Simulation summary

amorphous form of InGaZnO₄, O atom (bonded to 2 In and 1 Ga; 3.33 Å from the defect) at interstitial H (charge -1; as H on metal; nearest metals Zn at 1.6 Å, Zn at 1.7 Å, In at 3.2 Å, In at 3.2 Å and Ga at 3.3 Å); HSE06 on r2SCAN geometries (remark: such values missed their lab check; a learned potential made the glass; usually not the lowest form at this charge); quadrupole coupling C_Q of ¹⁷O: 4.69 MHz